Computed values

Compound	Symmetry	Case	Theory	Remark	Result	observed
SrCa2WN4	Pmn2_1	potassium at the strontium position (K_Sr), on 1 of 4 sublattice sites	HSE06 hybrid DFT	doubtful: it includes the strain energy of another functional's geometry	ΔE_sub 3.6 eV	-
(110)-oriented Ni4CuSn surface	C2/m	film thickness 13.0 Å	r2SCAN meta-GGA	-	electron work function 4.6 eV	-
Li2Ba2SbBi	P-6m2	nickel at the lithium position (Ni_Li) (next to 3 Bi), on 1 of 8 sublattice sites	GGA-PBEsol	doubtful: the moment doesn't fit the electron count, so bands are partly filled on this k-mesh	total spin moment per cell 0.767 Bohr magnetons; maximum local spin moment 0.444 Bohr magnetons	-
Ba3MgO	Pm-3m	-	mBEEF	-	DOS within ~0.4 eV of EF 0.856 states/eV per atom	-
KSrCaBiO5	Imm2	-	GGA-PBEsol	doubtful	directionally averaged hole effective mass (harmonic mean) 2.260 mₑ	-
L12 Fe3Ga	Pm-3m	-	GGA-PBEsol	-	DOS within ~0.4 eV of EF 0.676 states/eV per atom; spin polarisation near the Fermi level -14.33 %; maximum local spin moment 2.344 Bohr magnetons	Fe3Ga (Fm-3m): ordered moment = 1.5 μB (for Fe, 298 K, site A)
SrMgHfPt2	I-4m2	-	HSE06 hybrid DFT	-	DOS within ~0.4 eV of EF 0.502 states/eV per atom	-
Heusler MnFe2Si	-	titanium at the iron position (Ti_Fe), on 1 of 16 sublattice sites	r2SCAN meta-GGA	doubtful	maximum local spin moment 2.863 Bohr magnetons	-